compound  space group  system  functional  remark  result
diamond cubic Si  Fd-3m  Ge on Si's site next to a vacancy of Si, net spin 0 μB at charge +2 and 1 μB at charge +1  HISS  such values missed their lab check  E(q = +2, R_eq of q = +1) − E(q = +2, R_eq of q = +2) 0.10 eV; dimensionless Huang–Rhys coupling constant S for the defect relaxing in charge state +2 from its charge +1 geometry 5.4; effective mode energy in charge state +2, one-dimensional +2/+1 configuration coordinate 19 meV; E(q = +1, R_eq of q = +2) − E(q = +1, R_eq of q = +1) 0.11 eV; dimensionless Huang–Rhys coupling constant S for the defect relaxing in charge state +1 from its charge +2 geometry 5.4; effective mode energy in charge state +1, one-dimensional +2/+1 configuration coordinate 20 meV
monoclinic HfO2  -  In substitutional on Hf (InHf), total spin moment of 1 μB in the 0 charge state and 0 μB in the -1 charge state  HISS  the same atoms are lower as another defect; from an extrapolated curve; such values missed their lab check  E(q = 0, R_eq of q = -1) − E(q = 0, R_eq of q = 0) 1.31 eV; dimensionless Huang–Rhys coupling constant S for the defect relaxing in charge state 0 from its charge -1 geometry 40
α-quartz SiO2  P3221  Cr on Si's site, net spin 3 μB at charge -1 and 4 μB at charge -2, in a metastable form at charge -2  DFT (r2SCAN)  one charge would lose its carrier to a band; such values missed their lab check  E(q = -1, R_eq of q = -2) − E(q = -1, R_eq of q = -1) 1.43 eV; dimensionless Huang–Rhys coupling constant S for the defect relaxing in charge state -1 from its charge -2 geometry 43; effective mode energy in charge state -1, one-dimensional -1/-2 configuration coordinate 28 meV; effective mode energy in charge state -2, one-dimensional -1/-2 configuration coordinate 28 meV; free-to-bound emission linewidth at 0 K (hole capture in charge state -2) 0.63 eV
ZnGaInO4  P2/m  Cr substitutional on Ga (CrGa), cation-ordered structure, total magnetic moment 1 μB for q = +2 and 2 μB for q = +1  DFT (r2SCAN)  from an extrapolated curve; such values missed their lab check  E(q = +2, R_eq of q = +1) − E(q = +2, R_eq of q = +2) 0.84 eV; dimensionless Huang–Rhys coupling constant S for the defect relaxing in charge state +2 from its charge +1 geometry 22
4H-SiC  -  S substitutional on Si (SSi), quasi-cubic Si site, spin moment 1 μB in charge state +1 and 0 μB in charge state 0  DFT (r2SCAN)  the same atoms are lower as another defect; such values missed their lab check  E(q = +1, R_eq of q = 0) − E(q = +1, R_eq of q = +1) 0.40 eV; dimensionless Huang–Rhys coupling constant S for the defect relaxing in charge state +1 from its charge 0 geometry 6.1; effective mode energy in charge state +1, one-dimensional +1/0 configuration coordinate 58 meV; E(q = 0, R_eq of q = +1) − E(q = 0, R_eq of q = 0) 0.37 eV; dimensionless Huang–Rhys coupling constant S for the defect relaxing in charge state 0 from its charge +1 geometry 5.6; effective mode energy in charge state 0, one-dimensional +1/0 configuration coordinate 58 meV
beta-Ga2O3  -  C substitutional on O (CO), O site type: 3 × Ga at mean 1.91 Å, spin polarization 0 μB at q = +2 and 1 μB at q = +1, metastable minimum used for q = +1  HISS  one charge is never the lowest (negative U); such values missed their lab check  E(q = +2, R_eq of q = +1) − E(q = +2, R_eq of q = +2) 1.50 eV; dimensionless Huang–Rhys coupling constant S for the defect relaxing in charge state +2 from its charge +1 geometry 37; effective mode energy in charge state +2, one-dimensional +2/+1 configuration coordinate 36 meV; E(q = +1, R_eq of q = +2) − E(q = +1, R_eq of q = +1) 1.40 eV; dimensionless Huang–Rhys coupling constant S for the defect relaxing in charge state +1 from its charge +2 geometry 37; effective mode energy in charge state +1, one-dimensional +2/+1 configuration coordinate 33 meV
AlN  -  Ru substitutional on Al (RuAl), total spin moment of 1 μB in the +2 charge state and 0 μB in the +1 charge state  HISS  such values missed their lab check  E(q = +2, R_eq of q = +1) − E(q = +2, R_eq of q = +2) 0.66 eV; dimensionless Huang–Rhys coupling constant S for the defect relaxing in charge state +2 from its charge +1 geometry 8.8; effective mode energy in charge state +2, one-dimensional +2/+1 configuration coordinate 66 meV; E(q = +1, R_eq of q = +2) − E(q = +1, R_eq of q = +1) 0.70 eV; dimensionless Huang–Rhys coupling constant S for the defect relaxing in charge state +1 from its charge +2 geometry 9.2; effective mode energy in charge state +1, one-dimensional +2/+1 configuration coordinate 67 meV
monoclinic ZrO2  P21/c  Al substitutional on Zr (AlZr), total spin moment of 2 μB in the +1 charge state and 1 μB in the 0 charge state  DFT (r2SCAN)  the same atoms are lower as another defect; from an extrapolated curve; such values missed their lab check  E(q = +1, R_eq of q = 0) − E(q = +1, R_eq of q = +1) 0.65 eV; dimensionless Huang–Rhys coupling constant S for the defect relaxing in charge state +1 from its charge 0 geometry 16